r²SCAN run on Fe7Si6 [R-3] finished: V/N = 10 Å3/atom
Boltzmann equation in r2SCAN+rVV10 run on monoclinic PbGeS2 [P2_1/c, monoclinic], temperature: 300 finished: average κL at room temperature (BTE, r2SCAN) = 1.28 W/(m K), 300 K lattice thermal conductivity (LTC) in the lowest-κ direction from r2SCAN Boltzmann transport calculations = 0.85 W/(m K), ratio of κL in the most conductive direction to that in the least conductive at room temperature (Boltzmann transport, r²SCAN) = 2.07, ⟨Γ/ω⟩ (phonon BTE, r2SCAN, 300 K) = 3.20 %, relative coherence contribution to the lattice thermal conductivity at room temperature (BTE, r2SCAN) = 10.50 %
r²SCAN run on Ta5N6 [P63/mcm], (11-21) surface finished: specific surface energy = 2.3 J/m^2
r2SCAN+rVV10 run on hexagonal TiNbS4 (titanium niobium sulfide) [P6_3/mmc, hexagonal] finished: rigidity modulus = 32 GPa, Young's modulus = 78 GPa
BSE on r2SCAN run on KBiO2 [C2/c] finished: X-ray linear dichroism (XLD) at the oxygen K edge = 1.44 Mb, redshift of the first oxygen K-edge peak from the conduction band onset by the Bethe-Salpeter equation = 0.0 eV
r2SCAN+DMFT at 600 K with a fixed double counting, paramagnetic, with an assumed rate for phonons run on orthorhombic TmFe4Si2 (thulium iron silicide) [Pnnm, orthorhombic] finished: DMFT resistivity at 600 K = 170 μΩ·cm
Boltzmann equation in r2SCAN run on trigonal AgAsTeO6 [P-31c, trigonal] finished: relative coherence contribution to the lattice thermal conductivity at room temperature (BTE, r2SCAN) = 5.66 %, ratio of κL in the most conductive direction to that in the least conductive at room temperature (Boltzmann transport, r²SCAN) = 5.86, 300 K lattice thermal conductivity (LTC) in the lowest-κ direction from r2SCAN Boltzmann transport calculations = 0.99 W/(m K), mode-averaged phonon linewidth normalized by frequency at room temperature with the r2SCAN meta-GGA = 1.6 %, isotropic average of the lattice thermal conductivity at room temperature at the r2SCAN level = 4.21 W/(m K)
r²SCAN run on NiAs-type barium oxide, (10-10) slab (remark: perhaps lowered by a distortion) finished: specific surface energy = 0.6 J/m^2